{"formula": "Si(100)-(2×1), with one Br on each dimer atom", "case": "etch step (*Si)2(*SiBr)SiBr + Br(g) → (*Si)2SiBr2 + *SiBr• (Br• breaking the Si-Si dimer bond), 1.18 nm² cell", "xc": "r2SCAN+rVV10", "remark": "without the halogen atom's spin-orbit coupling", "zero-point correction to the adsorption energy before reaction [eV]": 0.01}